r2SCAN gives an O atom (bonded to 3 In; 3.08 Å from the defect) at an O vacancy (charge 0; the missing O was bonded to 2 Ga and 1 Zn; nearest metals Ga at 1.4 Å, Ga at 1.5 Å, Zn at 2.8 Å, In at 2.9 Å and In at 3.4 Å) in non-crystalline InGaZnO4 (remark: such values missed their lab check; a learned potential made the glass; includes a lasting rearrangement of the glass) a quadrupole coupling C_Q of ¹⁷O of 5.63 MHz and a field-gradient asymmetry η of 0.12.
HSE06 on r2SCAN geometries predicts that an O atom (bonded to 3 In and 1 Zn; 3.98 Å from the defect) at an O vacancy holding two H (charge +2; as one H on metal and a hydroxyl; the missing O was bonded to 2 In, 1 Ga and 1 Zn; nearest metals In at 2.0 Å, In at 2.2 Å, Ga at 2.2 Å, Zn at 2.9 Å and Ga at 3.4 Å) in amorphous 3:1:2 indium-gallium-zinc oxide (remark: such values missed their lab check; a learned potential made the glass) has a quadrupole coupling C_Q of ¹⁷O of 1.47 MHz.
r2SCAN predicts that an O atom (bonded to 2 Ga and 1 Zn at 1.82 to 1.96 Å) in amorphous In-Ga-Zn oxide (In:Ga:Zn = 4:2:3) (defect-free, quenched sample 4) (remark: such values missed their lab check; a learned potential made the glass) has a quadrupole coupling C_Q of ¹⁷O of 4.85 MHz and a field-gradient asymmetry η of 0.48.
HSE06 on r2SCAN geometries gives an O atom (neighbours Ga at 1.89 Å (which has 5 O), Ga at 1.89 Å (3 O), Ga at 1.92 Å (6 O); 2.79 Å from the defect) at interstitial H (charge -1; as H on metal; nearest metals Ga at 1.6 Å, Ga at 2.4 Å, Ga at 2.6 Å, Ga at 2.9 Å and Ga at 2.9 Å) in non-crystalline Ga2O3 (remark: such values missed their lab check; a learned potential made the glass; the structure isn't a minimum in HSE06; usually not the lowest form at this charge) a quadrupole coupling C_Q of ¹⁷O of 5.72 MHz and a field-gradient asymmetry η of 0.49.
LAK on r2SCAN geometries predicts that an O atom (bonded to 3 In and 1 Zn at 2.04 to 2.15 Å) in amorphous In-Zn oxide (In:Zn = 1:1) (defect-free, quenched sample 1) (remark: such values missed their lab check; a learned potential made the glass) has a quadrupole coupling C_Q of ¹⁷O of 0.92 MHz.
LAK on r2SCAN geometries predicts that an O atom (bonded to 4 In; 3.68 Å from the defect) at an O vacancy (charge 0; the missing O was bonded to 3 In and 1 Ga; nearest metals In at 1.8 Å, Ga at 1.9 Å, In at 2.6 Å, In at 3.4 Å and In at 3.6 Å) in amorphous 2:1:1 indium-gallium-zinc oxide (remark: such values missed their lab check; a learned potential made the glass) has a quadrupole coupling C_Q of ¹⁷O of -1.33 MHz.
r2SCAN gives an O atom (bonded to 3 Ga; 3.46 Å from the defect) at an O vacancy holding one H (charge +1; as H on metal; the missing O was bonded to 3 Ga; nearest metals Ga at 1.8 Å, Ga at 2.2 Å, Ga at 2.4 Å, Ga at 3.3 Å and Ga at 3.5 Å) in amorphous Ga-Zn oxide (Ga:Zn = 5:1) (remark: such values missed their lab check; a learned potential made the glass) a quadrupole coupling C_Q of ¹⁷O of 5.32 MHz and a field-gradient asymmetry η of 0.28.
HSE06 on r2SCAN geometries gives an O atom (bonded to 3 In and 1 Zn; 2.77 Å from the defect) at interstitial H (charge -1; as H on metal; nearest metals Zn at 1.6 Å, In at 2.0 Å, In at 3.3 Å, Ga at 3.4 Å and In at 3.6 Å) in amorphous In-Ga-Zn oxide (In:Ga:Zn = 2:2:1) (remark: such values missed their lab check; a learned potential made the glass; usually not the lowest form at this charge; includes a lasting rearrangement of the glass) a quadrupole coupling C_Q of ¹⁷O of -3.25 MHz.
r2SCAN predicts that an O atom (bonded to 4 In; to 3 In without the defect; 2.68 Å from the defect) at interstitial H (charge -1; as a hydroxyl; nearest metals In at 2.4 Å, In at 2.5 Å, In at 2.6 Å, In at 2.8 Å and In at 3.1 Å) in non-crystalline In2O3 (remark: such values missed their lab check; a learned potential made the glass; the structure isn't a minimum in HSE06; metals trap two of the electrons, and in HSE06 such forms are almost never as stable as charge +1; includes a lasting rearrangement of the glass) has a quadrupole coupling C_Q of ¹⁷O of 3.43 MHz and a field-gradient asymmetry η of 0.18.
r2SCAN predicts that an O atom (bonded to 2 Ga and 1 Zn; 3.54 Å from the defect) at interstitial H (charge +1; as a hydroxyl; nearest metals Ga at 2.4 Å, Zn at 2.4 Å, Zn at 2.4 Å, Zn at 2.7 Å and Zn at 2.9 Å) in amorphous ternary oxide containing gallium and zinc in a mole ratio of 1 to 2 (remark: such values missed their lab check; a learned potential made the glass; includes a lasting rearrangement of the glass) has a quadrupole coupling C_Q of ¹⁷O of 4.62 MHz and a field-gradient asymmetry η of 0.63.
LAK on r2SCAN geometries gives an O atom (bonded to 2 Ga and 1 Zn; 2.57 Å from the defect) at interstitial H (charge -1; as a hydroxyl; nearest metals Zn at 2.5 Å, In at 2.7 Å, Ga at 2.7 Å, Ga at 2.9 Å and Ga at 3.0 Å) in amorphous 2:1:2 indium-gallium-zinc oxide (remark: such values missed their lab check; a learned potential made the glass; it may ionize in a larger cell; metals trap two of the electrons, and in HSE06 such forms are almost never as stable as charge +1; includes a lasting rearrangement of the glass) a quadrupole coupling C_Q of ¹⁷O of 4.51 MHz.
HSE06 on r2SCAN geometries gives an O atom (of a hydroxyl; neighbours Zn at 2.01 Å (which has 4 O), In at 2.17 Å (5 O), Zn at 2.32 Å (5 O); H at 0.990 Å; 0.99 Å from the defect) at interstitial H (charge +1; as a hydroxyl; nearest metals Zn at 2.4 Å, Zn at 2.4 Å, In at 2.5 Å, Zn at 2.8 Å and In at 2.9 Å) in amorphous 5:1:6 indium-gallium-zinc oxide (remark: such values missed their lab check; a learned potential made the glass) a quadrupole coupling C_Q of ¹⁷O of -4.24 MHz and a field-gradient asymmetry η of 0.49.